Computed values

When ordered Ga0.5Al0.5Sb (R3m) ((0001)-plane biaxial strain: +2%) is calculated with LDA, the energy relative to the unstrained cell is 8.429 meV/atom and the mean in-plane stress, positive in tension is 2.300 GPa.

We ran PBE on TaWCP (P3m1) and found that its density of states within about 0.2 eV of the Fermi level is 0.923 states/eV per atom and its mean Fermi velocity is 2.677 10⁵ m/s.